DFT results

formula	case	method	remark	result
reaction Ru(Me-amd)2(CO)2* → Ru(CH3NC(CH3)NCH2)(Me-amd)(CO)2* + H* on Ru(0001)	Me-amd: N,N'-dimethylacetamidinate	r2SCAN+rVV10//rev-vdW-DF2	this method puts whole depositions too far uphill	surface reaction energy ΔE, each adsorbate in its own cell -1.71 eV
bare Mo(110) slab	reaction [C4H9O3P]H* + MoO2Cl2 → [C4H9O3P]MoOCl2(OH)* at a full inhibitor layer of butylphosphonic acid (bound by BuPO3H2 → PC4H10O3* + ½ H2; 5.9 per nm²), supercell area of 1.54 nm²	r2SCAN+rVV10	not checked against measurements	reaction energy with the products still adsorbed, referenced to the separated reactants -0.56 eV